Within r²SCAN+rVV10, the reaction C6H4N3* + H* → benzotriazole at a full inhibitor layer of benzotriazole (bound by benzotriazole + OH* → C6H4N3* + H2O; 2.1 per nm²) on amorphous SiO2 with 4.1 OH per nm² (1.45 nm² cell) (remark: one patch of a glass that a learned potential made; the saddle covers only part of the step; the slab has a lower form) is found to have a Bader charge of the reacting Si atom at the transition state of 3.30 e, a Bader charge of the reacting O atom at the transition state of -1.53 e and a Bader charge of the reacting H atom at the transition state of 0.60 e.